Q: What does DD-PBE0 on HSE06 geometries give for Co on Ti's site in anatase TiO2 (space group I41/amd) (charge 0, spin 1/2, about C2v symmetry, nucleus: Co with 6 O at 1.77 to 1.92 Å, part of the defect and with the most spin) (remark: not checked against measurements; a lower, rearranged state exists)?
A: The ⁵⁹Co nuclear quadrupole coupling constant is -142 MHz.

Q: What does PBEsol on HSE06 geometries give for hafnium-site cobalt (Co_Hf) in ordered Hf0.5Zr0.5O2 (space group Pc) (polar orthorhombic phase, Hf and Zr in alternate (001) planes, charge +1, spin 1, about C1 symmetry, nucleus: Co with 6 O at 1.85 to 1.95 Å, part of the defect and with the most spin) (remark: not checked against measurements; a lower, rearranged state exists; the ground state is unsure; another electronic state than HSE06's)?
A: The ⁵⁹Co nuclear quadrupole coupling constant is -85.4 MHz.